First-principles data

wurtzite gallium(III) nitride, native N interstitial neighboring a native N interstitial (N_i–N_i), C1-symmetric defect with net charge +1
functional: PBEsol at r2SCAN's lattice
average N–N bond length over 2 neighbors, for the other of the defect's two N atoms: 1.373 Å
mean nitrogen-nitrogen distance to 2 neighbours for one of the two nitrogen atoms of the defect: 1.376 Å